Compound, Space group, System, Theory, Remark, Result
CaInPb, P63/mmc, at 2 GPa, DFT (r2SCAN), -, DOS within ~0.2 eV of EF 0.389 states/eV per atom
Ru3Co2Al5, R-3m, at 12 GPa, LAK, -, DOS within ~0.2 eV of EF 0.435 states/eV per atom
Sc2Ti3N4, P-3m1, +1% biaxial strain in the (0001) plane, DFT (LDA), -, DOS within ~0.2 eV of EF 0.480 states/eV per atom
CrP2Se6, R3, "+3% biaxial strain in the (0001) plane, other dimensions held", r2SCAN+rVV10, -, DOS within ~0.2 eV of EF 0.486 states/eV per atom; spin polarization around the Fermi energy 90.40 %; largest atomic spin magnetic moment 2.940 Bohr magnetons; total energy per atom referenced to zero strain 11.49 meV per atom; mean in-plane normal stress in the tension-positive convention 2.374 GPa
RuNiAg2Al6, "Amm2, #38", -, HISS, -, DOS within ~0.2 eV of EF 0.259 states/eV per atom
Ta2MoSe4Te2, "P3m1, #156", +1.5% (0001) biaxial strain, optB88-vdW, -, DOS within ~0.2 eV of EF 0.738 states/eV per atom
RuO2, "P42/mnm, #136", +0.5% (110) biaxial strain, WC, -, DOS within ~0.2 eV of EF 0.590 states/eV per atom
SrPtCuGa2, P4/nmm, +0.5% biaxial strain in the (001) plane, DFT (r2SCAN), doubtful, DOS within ~0.2 eV of EF 0.464 states/eV per atom
Co2HfSi2, "I4/mmm, #139", +2% [110] uniaxial strain, DFT-PBEsol, -, DOS within ~0.2 eV of EF 0.560 states/eV per atom; total energy per atom referenced to zero strain 4.872 meV per atom; axial stress under uniaxial loading (tensile positive) 5.559 GPa
Fe2NiSn3, "Cmmm, #65", -, DFT (r2SCAN), -, DOS within ~0.2 eV of EF 0.666 states/eV per atom; spin polarization around the Fermi energy -16.09 %; polycrystalline shear modulus in the Voigt-Reuss-Hill approximation 32.01 GPa; VRH Young's modulus 85.15 GPa; largest atomic spin magnetic moment 2.612 Bohr magnetons; Poisson's ratio (Voigt–Reuss–Hill average) 0.330
Np3Tl, "Pm-3m, #221", -, WC, -, DOS within ~0.2 eV of EF 3.372 states/eV per atom; mean carrier speed at the Fermi energy 1.324 10⁵ m/s; spin polarization around the Fermi energy 54.78 %; largest atomic spin magnetic moment 3.598 Bohr magnetons
SrCuO2, Cmcm, -, r2SCAN+rVV10, -, DOS within ~0.2 eV of EF 0.367 states/eV per atom; spin polarization around the Fermi energy -64.57 %; largest atomic spin magnetic moment 0.564 Bohr magnetons
YPb3, "Pm-3m, #221", in the CaPb3 lattice, hybrid DFT (HSE06), doubtful, DOS within ~0.2 eV of EF 0.484 states/eV per atom; mean carrier speed at the Fermi energy 6.736 10⁵ m/s
YCu4Al2, I4/mmm, -, rSCAN, -, DOS within ~0.2 eV of EF 0.359 states/eV per atom
Y8ON, "C2, #5", +3% (010) biaxial strain, DFT (r2SCAN), -, DOS within ~0.2 eV of EF 1.408 states/eV per atom; total energy per atom referenced to zero strain 8.736 meV per atom; mean in-plane normal stress in the tension-positive convention 1.471 GPa
ThCr2Si2-type BaRh2As2, I4/mmm, +1% uniaxial strain along [001], MS2, -, DOS within ~0.2 eV of EF 0.565 states/eV per atom